| Compound | Case | Functional | Remark | Result |
|---|---|---|---|---|
| gaseous Ta(OEt) | name: ethoxotantalum | B2GP-PLYP-D3(BJ)//ωB97X-D3(BJ) | not checked against measurements; spin-contaminated | vertical ionization energy 6.44 eV; electron affinity (adiabatic) 0.25 eV; vertical detachment energy of the anion 0.37 eV |
| gaseous CCl3I | name: trichloroiodomethane | CCSD(T)//ωB97X-D3(BJ) | - | vertical ionization energy 9.88 eV |
| gaseous AlH2(vinyl) | name: dihydrido(vinyl)aluminium | PBE0-D3(BJ)//ωB97X-D3(BJ) | not checked against measurements | vertical ionization energy 10.21 eV; IP_ad 9.21 eV; electron affinity (adiabatic) 0.43 eV; vertical detachment energy of the anion 0.99 eV |
| gaseous SbMe | name: methylantimony | r2SCAN-D4//ωB97X-D3(BJ) | not checked against measurements | vertical ionization energy 8.14 eV; IP_ad 8.08 eV; vertical electron affinity EA_v 0.88 eV; electron affinity (adiabatic) 0.95 eV; vertical detachment energy of the anion 0.93 eV |
| gaseous BeCl2 | name: beryllium dichloride | B2GP-PLYP-D3(BJ)//ωB97X-D3(BJ) | not checked against measurements | vertical ionization energy 12.13 eV; IP_ad 12.13 eV; electron affinity (adiabatic) 0.25 eV; vertical detachment energy of the anion 1.29 eV |
| gaseous ZrCl3(NSi2H6) | name: trichloro(disilylamido)zirconium | PBE0-D3(BJ)//ωB97X-D3(BJ) | not checked against measurements | vertical ionization energy 9.99 eV; IP_ad 9.34 eV; vertical electron affinity EA_v 0.73 eV; electron affinity (adiabatic) 1.37 eV; vertical detachment energy of the anion 2.05 eV |
| gaseous Cu(OH)(Me-amd) | name: (N,N'-dimethylacetamidinato)(hydroxo)copper | PBE0-D3(BJ)//ωB97X-D3(BJ) | not checked against measurements | vertical ionization energy 7.56 eV; vertical electron detachment energy of the rearranged anion 2.64 eV |
| gaseous SnH3(NMe2) | name: (dimethylamido)trihydridotin | B2GP-PLYP-D3(BJ)//ωB97X-D3(BJ) | not checked against measurements | vertical ionization energy 8.09 eV; IP_ad 7.45 eV |
| gaseous SiH(SH) | name: hydrido(sulfanyl)silicon | r2SCAN-D4//ωB97X-D3(BJ) | not checked against measurements | vertical ionization energy 8.96 eV; IP_ad 8.60 eV; vertical electron affinity EA_v 0.80 eV; electron affinity (adiabatic) 0.99 eV; vertical detachment energy of the anion 1.06 eV |
| gaseous SnF | name: tin monofluoride | r2SCAN-D4//ωB97X-D3(BJ) | not checked against measurements | vertical ionization energy 7.39 eV; IP_ad 7.34 eV; vertical electron affinity EA_v 1.16 eV; electron affinity (adiabatic) 1.22 eV; vertical detachment energy of the anion 1.28 eV |
| gaseous SnMe(OMe)3 | name: trimethoxo(methyl)tin | PBE0-D3(BJ)//ωB97X-D3(BJ) | not checked against measurements | vertical ionization energy 9.33 eV; IP_ad 8.79 eV; electron affinity (adiabatic) 0.64 eV; vertical detachment energy of the anion 2.18 eV |
| gaseous ReO3Me | name: methyltrioxorhenium | B2GP-PLYP-D3(BJ)//ωB97X-D3(BJ) | spin-contaminated | vertical ionization energy 12.26 eV |